Computed values

With PET-OMat-S (machine-learned potential), we obtain for the (110) surface of magnesium metavanadate (MgV2O6) in C2/m (d_slab = 9.8 Å) a surface energy per unit area of 0.51 J m⁻².
Calculations on the (10-10) surface of α-quartz silica (d_slab = 10.0 Å) with r²SCAN yield a surface energy per unit area of 2.19 J m⁻². In experiments on the (10-10) surface of SiO2 (P3121), the surface energy is 1.03 J/m² (quartz, single crystal, (10-10) face, fracture surface energy, may include dissipation, double cantilever beam cleavage).
With PBE, we obtain for the (001) surface of ZrVP in Pnma (11.7 Å film) (remark: doubtful: it includes the strain energy of another functional's geometry) a surface energy per unit area of 2.27 J m⁻².
Calculations on the (110) surface of CrTiN2 in P4/mmm (d_slab = 8.3 Å) with PBEsol yield a surface energy per unit area of 1.40 J m⁻².
Calculations on the (110) surface of Fe2CoPd in P4/mmm (d_slab = 5.7 Å) with MACE-MPA-0 (machine-learned potential) yield a surface energy per unit area of 1.79 J m⁻².
Calculations on the (100) surface of Si2CGe in Pmn2_1 (d_slab = 11.7 Å) with LDA (remark: doubtful: it includes the strain energy of another functional's geometry) yield a surface energy per unit area of 0.75 J m⁻².
With r2SCAN+D4, we obtain for the (100) surface of Ga5NP3As in Imm2 (5.6 Å film) a surface energy per unit area of 1.07 J m⁻².
Calculations on the (11-20) surface of ScZn2Te3H in P-6m2 (d_slab = 9.7 Å) with AM05 (remark: doubtful: it includes the strain energy of another functional's geometry) yield a surface energy per unit area of 0.39 J m⁻².
With PET-MAD-S 1.6 (machine-learned potential), we obtain for the (11-20) surface of CuPt-ordered GaAlAs2 (d_slab = 6.0 Å) a surface energy per unit area of 0.82 J m⁻².
Calculations on the (100) surface of zirconium titanate (ZrTiO4) in I-4m2 (d_slab = 3.9 Å) with CHGNet 0.3.0 (machine-learned potential) yield a surface energy per unit area of 0.53 J m⁻².
With PBEsol, we obtain for the (11-20) surface of magnesium phosphide (Mg3P2) in P-3m1 (d_slab = 8.3 Å) a surface energy per unit area of 0.94 J m⁻².
Calculations on the (110) surface of AlN in Fm-3m (7.2 Å film) with PET-MAD-S 1.6 (machine-learned potential) yield a surface energy per unit area of 3.49 J m⁻².
Calculations on the (010) surface of Ba2CuO3 in Immm (d_slab = 6.2 Å) with PBE+D3(BJ) (remark: doubtful: it includes the strain energy of another functional's geometry) yield a surface energy per unit area of 1.02 J m⁻².
Calculations on the (110) surface of half-Heusler MgCuBi in F-43m (11.2 Å film) with PBEsol yield a surface energy per unit area of 0.73 J m⁻².
With SevenNet-0 (machine-learned potential), we obtain for the (110) surface of ScGaAl2P4 in P4/mmm (d_slab = 7.7 Å) a surface energy per unit area of 0.51 J m⁻².
Calculations on the (11-20) surface of wurtzite gallium arsenide (d_slab = 8.0 Å) with PET-OMAD-S (machine-learned potential) yield a surface energy per unit area of 0.58 J m⁻². In experiments on GaAs (F-43m), the surface energy is 0.87 J/m² ((110) face, fracture energy, fracture experiments).
Calculations on the (11-20) surface of AlGaMgO4 in R3m (d_slab = 7.9 Å) with PBE yield a surface energy per unit area of 0.89 J m⁻².
Calculations on the (11-20) surface of GeSi2C2Sn in P3m1 (d_slab = 5.2 Å) with SevenNet-0 (machine-learned potential) yield a surface energy per unit area of 0.57 J m⁻².
With vdW-DF, we obtain for the (11-20) surface of GaAlN2 in P3m1 (d_slab = 7.9 Å) (remark: doubtful: it includes the strain energy of another functional's geometry) a surface energy per unit area of 2.13 J m⁻².
Calculations on the (11-20) surface of SrCuP in P6_3/mmc (d_slab = 4.1 Å) with r²SCAN (remark: doubtful: it includes the strain energy of another functional's geometry) yield a surface energy per unit area of 0.93 J m⁻².
Calculations on the (100) surface of Ge3C in P-4m2 (d_slab = 9.1 Å) with PET-OMat-S (machine-learned potential) yield a surface energy per unit area of 0.79 J m⁻².
With PET-OMat-S (machine-learned potential), we obtain for the (11-20) surface of Mo3CrN4 in P-6m2 (d_slab = 5.6 Å) a surface energy per unit area of 1.94 J m⁻².
With EAM (force field), we obtain for the (0001) surface of 2H-silver (d_slab = 21.1 Å) a surface energy per unit area of 0.85 J m⁻². Measurements on Ag (Fm-3m) find a mean surface energy of 1.14 J/m² (crystal-vapour).
Calculations on the (110) surface of chalcopyrite AgInSe2 in I-42d (10.7 Å film) with PBEsol yield a surface energy per unit area of 0.33 J m⁻².
With PBE, we obtain for the (111) surface of Al3Ag in Pm-3m (9.4 Å film) a surface energy per unit area of 0.57 J m⁻².
With PBEsol, we obtain for the (001) surface of MoCo2B4 in Immm (d_slab = 18.5 Å) a surface energy per unit area of 2.66 J m⁻².
Calculations on the (10-10) surface of YNiAl in P-62m (d_slab = 12.1 Å) with r²SCAN (remark: doubtful: it includes the strain energy of another functional's geometry) yield a surface energy per unit area of 1.59 J m⁻².
With PBEsol, we obtain for the (010) surface of MgAl5 in C2/m (8.8 Å film) a surface energy per unit area of 1.04 J m⁻².
With PBE, we obtain for the (11-20) surface of lithium antimonide (Li3Sb) in P6_3/mmc (d_slab = 9.1 Å) (remark: doubtful: it includes the strain energy of another functional's geometry) a surface energy per unit area of 0.62 J m⁻².
Calculations on the (10-10) surface of ScInN2 in R-3m (d_slab = 4.7 Å) with PBEsol yield a surface energy per unit area of 2.47 J m⁻².
Calculations on the (100) surface of CGeSi4 in Imm2 (5.4 Å film) with PET-OMAD-S (machine-learned potential) yield a surface energy per unit area of 1.28 J m⁻².
Calculations on the (001) surface of CrB-type niobium monoboride (d_slab = 9.5 Å) with r²SCAN yield a surface energy per unit area of 3.32 J m⁻².